Task: estimate the r²SCAN result for a freestanding nanowire (growth direction [0001], diameter 1.06 nm) of Ni2Al3 [P-3m1] (32 atoms per repeat, as Al19Ni13).
Answer: N_broken/N_bulk for bonds no longer than 2.91 Å in the ideal cut 22 % and proportion of under-coordinated atoms in the unrelaxed, as-cut geometry 66 %

Task: estimate the HSE result for a pair made of a Ca substitutional on Y and a N substitutional on O in cubic Y2O3 [Ia-3] (charge +2, spin 1, on the Y site with 6 O at a mean 2.28 Å, about C1 symmetry, nucleus: O with 1 N at 1.26 Å, 1 Ca at 2.39 Å and 2 Y at 2.62 to 2.63 Å, 1.26 Å from the atom with the most spin).
Answer: isotropic ¹⁷O hyperfine constant A_iso -24.2 MHz, ¹⁷O anisotropic HFCC A_aniso (A∥ = A_iso + 2A_aniso) 24.5 MHz, electric quadrupole interaction constant eQV_zz/h of O-17 -7.93 MHz, EFG asymmetry (Vxx − Vyy)/Vzz 0.07, spin-up minus spin-down electron count in the atom's Voronoi cell 0.539 electrons and integrated s spin density inside the atomic PAW sphere 0.008 electrons

Task: estimate the PBEsol ΔSCF on HSE06 geometries result for a Hf atom (bonded to 6 O at 2.03 to 2.15 Å; 2.3 Å from the defect's centre; 6.2 Å into the monoclinic HfO2 from the other interface) at an O vacancy (charge +2; 5.9 Å into the monoclinic HfO2 from the interface) in a stack of monoclinic HfO2(001) on amorphous SiO2 (remark: atoms' shifts narrowly missed their lab check; one small model of the interface; the frozen core made Hf's shifts 21% too large in test molecules).
Answer: ΔBE of Hf 4f (reference: mean line inside monoclinic HfO2, defect absent) 0.44 eV, frozen-orbital (initial-state) contribution to the Hf 4f BE shift relative to the mean line of the defect-free monoclinic HfO2 interior 0.43 eV and final-state term of ΔEB(Hf 4f) relative to the mean EB inside defect-free monoclinic HfO2 0.01 eV

Q: What does G₀W₀@r²SCAN + r²SCAN relaxation energies give for Sc on Al's site in Al7BN8 [Cm] (an ordered alloy, on the 4b site with 4 N neighbours at a mean 1.90 Å) (remark: less sure for a partly filled d or f shell; the host's gap may be too narrow; not converged with the cell's size; not checked against measurements)?
A: The (0/1−) defect level above the top of the valence band is 5.02 eV.